Calculated properties

Crystal, System, Theory, Remark, ΔG(separated reactants → reactant complex) at 25 °C [kJ mol⁻¹], Gibbs free energy of the first transition state (B-O bond formation) relative to the separated reactants at 25 °C [kJ mol⁻¹], "ΔG(INT1, adduct) at 25 °C relative to separated reactants [kJ mol⁻¹]", Gibbs free energy of the second transition state (H transfer) relative to the separated reactants at 25 °C [kJ mol⁻¹], Gibbs free energy of the second intermediate (adduct) relative to the separated reactants at 25 °C [kJ mol⁻¹], Gibbs energy ΔG of the B–N bond-breaking transition state TS3 at 25 °C referenced to infinitely separated reactants [kJ mol⁻¹]
"cleavage of the B–N bond between B(NH2)2 and NHB(NH2)2 by OH⁻ (aq), cluster model of BN", "associative pathway, 3 additional explicit waters, etchant concentration 1 mol/L", DLPNO-CCSD(T)/CBS//B3LYP-D4 plus ωB97M-V/SMD solvation, this method missed its lab check, 34.6, 101.3, 57.0, 77.5, 69.9, 79.0